SiH(CH3)3 adsorbed on Mo(110) with an I precoverage of 5.3 nm⁻², surface cell area 1.12 nm² by optB88-vdW//rev-vdW-DF2 (remark: the same calculation in rev-vdW-DF2 missed its lab check on clean surfaces; an adsorbed state may be short-lived; it may split as it lands) -> change in adsorption energy relative to the clean surface (positive = weaker binding) 0.04 eV
acetic acid adsorbed on GaN(10-10), with one NH2 on each top Ga and one H on each top N, adsorbed as the whole molecule, 1.01 per square nanometre by r2SCAN+rVV10 (remark: at best metastable, as a reacted form is lower in r2SCAN+rVV10) -> O-H(ads)···N hydrogen bond length (shortest, H···N) 1.43 Å, largest adsorption-induced change in O-H bond length 0.148 Å, largest adsorption-induced change in C-O bond length -0.057 Å, largest change in C–C bond distance upon adsorption 0.008 Å
gaseous SOCl2, name: thionyl chloride by G0W0@ωB97X-D3(BJ)//ωB97X-D3(BJ) -> ionisation energy of occupied level 7, counted from the highest, degenerate levels grouped 16.2 eV, ionisation energy of occupied level 8, counted from the highest, degenerate levels grouped 16.7 eV, ionisation energy of occupied level 9, counted from the highest, degenerate levels grouped 17.0 eV
Si2H6* dissociation to SiH3SiH2* + H* on the (100) face of Ni-terminated δ-Ni2Si, axes chosen so that b < a < c, carrying 5.7 Cl per nm², surface cell area 1.05 nm² by r2SCAN+rVV10//rev-vdW-DF2 (remark: the same calculation in rev-vdW-DF2 missed its lab check on clean surfaces' barriers; the barrier may be too high, as the path starts above the reactants' lowest state; the saddle has no imaginary mode on a rigid slab) -> energy of the activated complex relative to the reactant in the gas phase -1.48 eV, transition-state energy relative to that on the clean surface, both referenced to the gas phase 1.96 eV